[rev-vdW-DF2] clean gold (111) surface, ordered monolayer of the sulfonic acid C18H38O3S (R-SO3H → RSO3* + ½ H2, R = octadecyl), surface density 3.43 molecules per nm², 1 in each cell (remark: not checked against measurements; without the herringbone reconstruction): reaction energy per molecule relative to the uncoated surface and gas-phase molecules (negative = favorable) = -1.50 eV, energy change per unit area on reaction of the gas with the uncoated surface (negative if energy is released) = -5.1 eV/nm², surface work function prior to functionalisation = 5.45 eV
[r2SCAN+rVV10] MoO2Cl2 adsorbed at the bare (110) facet of IrO2, molecularly adsorbed at 0.83 per nm² (remark: the thin slab distorts; at best metastable, as a reacted form is lower in r2SCAN+rVV10): shortest bond from adsorbate O to surface Ir = 1.99 Å, largest change in Mo-O bond length on adsorption = 0.064 Å, largest change in Mo-Cl bond length on adsorption = -0.026 Å
[B2GP-PLYP-D3(BJ)//ωB97X-D3(BJ)] gas-phase dissociative ionization e⁻ + P(SiMe3)Cl2 → PCl2 + SiMe3⁺ + 2 e⁻ (remark: not checked against measurements): thermochemical threshold E_th(0 K) = 9.06 eV
[HSE06-D3(BJ)//r2SCAN+rVV10] OH-covered a-Ta2O5 with 4.7 OH sites per nm², reaction O-H* + Hf(NEtMe)4 → O-Hf(NEtMe)3* + HNEtMe (first ligand exchange), lateral cell size 1.27 nm² (remark: one patch of a glass that a learned potential made): calculated electronic gap of the thin slab model with its surface states prior to the reaction step = 4.80 eV, highest occupied level of the slab relative to the vacuum level before the reaction = -7.41 eV, lowest unoccupied energy level of the starting slab with respect to vacuum = -2.61 eV, calculated E_LUMO − E_HOMO of the thin slab after the step (surface states counted, any volatile product removed) = 2.24 eV, E_HOMO (slab, vs. vacuum, after reaction, any gas product removed) = -5.28 eV, slab ε_LUMO referenced to the vacuum level (after the step, any evolved gas removed) = -3.04 eV
[r2SCAN] AlMo3 [Pm-3n], Mn diffusion via vacancies, occupying the Mo lattice site, associated with a missing Mo atom: Bader charge of Mn in the lowest-energy configuration = 0.20 e, μ(Mn) in the lowest-energy state = 3.46 Bohr magnetons, relaxation volume Ω_rel of the lowest-energy state = -4.3 Å³, d_min(Mn-Mo) in the lowest-energy configuration = 2.59 Å, d_min(Mn-Al) in the lowest-energy configuration = 2.67 Å
[transition-state theory on RPBE with r2SCAN+rVV10's prefactor] Ta/Os(0001) (single adatom, B step, triangular microfacet) (remark: the same calculation in r2SCAN+rVV10 missed its lab check on barriers; the prefactor is assumed, and may be tenfold off): single-path rate of adatom descent at the step via atomic exchange at 25 °C = 1.8e-06 s⁻¹, single-path rate of adatom descent at the step via atomic exchange at 100 °C = 0.0078 s⁻¹, single-path rate of adatom descent at the step via atomic exchange at 250 °C = 110 s⁻¹, single-path rate of adatom descent at the step via atomic exchange at 400 °C = 22000 s⁻¹
[r2SCAN ΔSCF on r2SCAN+rVV10 geometries] bare Cu(110), Al atom (in C2H6Al; bonded to 2 C, and to 5 Cu of the surface) of the adsorbed product of the step AlMe3 → AlMe2* + Me*, coverage 0.93 per nm² (remark: its lab check passed, but had no case like this; its calibration, in a metal, may not carry over; the product may have lower forms): Al 2p3/2 core-level binding energy relative to E_F (calibrated against one experimental peak) = 72.60 eV
[PBEsol on HSE06 geometries] HfSiO4 [I41/amd], Si on Hf's site next to a vacancy of Hf, charge 0, spin 1, about C1 symmetry, nucleus: O with 1 Si at 1.70 Å and 1 Hf at 2.38 Å, 3.08 Å from the atom with the most spin: ¹⁷O Fermi contact term = -9.67 MHz, anisotropic part b of the ¹⁷O hyperfine interaction (A∥ = a_iso + 2b) = -44.5 MHz, nuclear quadrupole coupling constant of ¹⁷O = -9.11 MHz, ∫(ρ↑ − ρ↓) dV over the atom's Voronoi cell = 0.628 electrons
[r2SCAN] amorphous multicomponent oxide with In, Ga and Zn cations in a mole ratio of 3:2:1, Ga atom (bonded to 4 O; 3.11 Å from the defect) at an O vacancy (charge +2; the missing O was bonded to 1 In, 1 Ga and 1 Zn; nearest metals Ga at 2.1 Å, Zn at 2.1 Å, In at 2.2 Å, Ga at 3.1 Å and Ga at 3.3 Å) (remark: such values missed their lab check; a learned potential made the glass): gallium-71 quadrupolar coupling C_Q = 16.9 MHz, EFG tensor asymmetry = 0.64
[r2SCAN+rVV10] a-HfO2 surface, no adsorbates, ligand transfer O* + BF3 → O-BF2* + F*, which hands F to a top Hf atom (originally bonded to 5 O), A = 1.19 nm² per surface cell (remark: not checked against measurements; no saddle was found; one patch of a glass that a learned potential made; the barrier from the intact adsorbed state is unknown): activation energy from the initial state = 0.00 eV
[r2SCAN on HSE06 geometries] h-BN [P63/mmc], N on B's site, at the measured lattice, charge +1, spin 1/2, about D3h symmetry, nucleus: B with 3 N at 1.45 Å, 3.63 Å from the atom with the most spin, mean of 6 alike: ¹¹B nuclear quadrupole coupling eQV_zz/h = 3.74 MHz, ∫(ρ↑ − ρ↓) dV over the atom's Voronoi cell = 0.001 electrons
[PBEsol] rutile TiO2 with 4 Ti replaced by Sb, plus 1 Ti vacancy, per 12 formula units, lowest arrangement found, stress-free, space group Pmm2, the ideal rutile cell's axes a ≤ b, single domain at 0 K and fixed strain (remark: the same calculation in r2SCAN+rVV10 missed its lab check; the rutile cell can't hold a distortion that may lower it; a very soft mode makes the permittivity uncertain along one axis; functionals disagree over twofold along one direction; the cell is polar, so this may be a frozen ferroelectric's response; its symmetry isn't settled; undoped rutile TiO2 comes out much too soft): lowest eigenvalue of ε(0) = 55.0, middle eigenvalue of the static dielectric tensor = 81.5, lower bound on the highest principal static permittivity = 580
[HSE06//r2SCAN+rVV10] rearranged configuration of clean monoclinic ZrO2(001) after HF adsorption at 0.9 molecules/nm², A = 1.07 nm² per surface cell: valence band edge of the top half of the slab, referenced to the vacuum level = -8.25 eV, LUMO energy of the top half of the slab with respect to the vacuum level = -2.69 eV
[HSE06 ΔSCF on r2SCAN+rVV10 geometries] hydroxylated α-cristobalite SiO2(101) (single silanols, 4.9 OH/nm²), O atom (in C9H24N3O3Zr; bonded to H and O) of the adsorbed product of the step O-Zr(NEtMe)3* + O3 → O-Zr(NEtMe)2(NMeCHMe-OOOH)* (earlier: Zr(NEtMe)4 binds at O-H and loses NEtMe as HNEtMe), surface coverage 0.61 nm⁻² (remark: its lab check passed, but had no case like this; the product may have lower forms; less sure, as electrons probably drifted into a level that the hole pulls down): O 1s BE (vs. E_vac of the adsorbate-free surface, one-point calibration to experiment) = 539.62 eV, ΔBE(O 1s) vs. the substrate peak = 1.67 eV
[HSE06-D3(BJ)//r2SCAN+rVV10] bare wurtzite ZnO(10-10), reaction AlMe2(OiPr) → AlMe(OiPr)* + Me* (dissociative adsorption), 1.34 nm² cell (remark: r2SCAN+rVV10 missed its lab check on barriers): transition-state energy relative to the adsorbed state = 0.32 eV, relative energy of the transition state (zero = separated reactants) = -2.99 eV, energy barrier of the reverse step = 0.60 eV
[HSE06] β-Ga2O3, substitutional S impurity at the O site paired with a Ga monovacancy, mean bond lengths 1.84 Å to the 4 O neighbours of the Ga site and 1.91 Å to the 3 Ga neighbours of the O site, net magnetization 0 μB at charge -1 and 1 μB at charge -2, metastable configuration of charge -1 (remark: the same atoms are lower as another defect; a lower electronic state was found; one charge is never the lowest (negative U); one vibration describes it poorly; the host also self-traps holes; such barriers missed their lab check, and real ones can be far lower): classical hole capture barrier at charge -2 from the configuration coordinate diagram = 0.17 eV